Simulation summary

compound  symmetry  system  theory  result
rhombohedral gallium aluminum nitride (GaAlN₂)  R3m, #160  -  DFT-LDA  atomic volume 10.6 Å^3/atom
ZrTi2NbGe2  P4mm  -  HISS  theoretical band-gap energy 0.00 eV
trigonal Ga₂InPSb₂  P3m1, #156  under 6 GPa pressure  r2SCAN meta-GGA  electronic density of states near the Fermi level (within about 0.2 eV) 0.068 states/eV per atom
tetragonal Ag₂PtPd intermetallic  P4/mmm, #123  -  DFT (PBEsol)  theoretical band-gap energy 0.00 eV